Computed values

Task: estimate the DFT (LDA) result for Si2GeC [P63mc].
Answer: electronic density of states at the Fermi level N(E$_F$) 0.207 states/eV per atom

Q: What does DFT-PBEsol give for trigonal ordered W$_{0.5}$Mo$_{0.5}$N [P3m1]?
A: The electronic density of states at the Fermi level N(E$_F$) is 0.326 states/eV per atom.